DFT results

Compound & Symmetry & Case & Method & Remark & Result \\
\hline
Ag2 Al1 Cu1 & I4/mmm, No. 139 & - & HSE & doubtful: it relaxed to a cell whose proportions differ from the given one's by over 8% & frequency of the lowest Γ-point optical mode (negative values denote imaginary frequencies) 87.10 cm^-1 \\
Ag2 Al3 Au1 Zr3 & P6̄2m, No. 189 & same cell size and shape as Zr₃Rh₂AuAl₃ & rMS-RPBEl & - & N(E) within ~0.2 eV of EF 0.535 states/eV per atom \\
Ga1 Pd2 Sc1 & P6₃/mmc, No. 194 & - & MACE-MPA-0 (machine-learned potential) & - & E_form -0.8 eV per atom \\
SrMgGa2 & R3m & - & r2SCAN+D3(BJ) & - & average volume per atom 26 Å^3/atom \\
Ba2 Mg2 O1 Sb2 & P6₃/mmc, No. 194 & - & PET-OMat-S (machine-learned potential) & without LO-TO splitting & highest phonon wavenumber at q = 0 (without LO–TO splitting) 601 cm^-1 \\
Al1 Co1 Ir1 Ti1 & F4̄3m, No. 216 & - & optB86b-vdW+SOC & - & calculated Eg 0.0 eV \\
Ag2 Cd1 Hf1 Se2 Te2 & Fmm2, No. 42 & - & HSE & - & E_form -0.6 eV per atom \\
Au2 Ca1 Sr1 Zn1 & Imm2, No. 44 & ε_[001] = +2%, uniaxial & HSE & - & frequency of the lowest Γ-point optical mode (negative values denote imaginary frequencies) 53.59 cm^-1 \\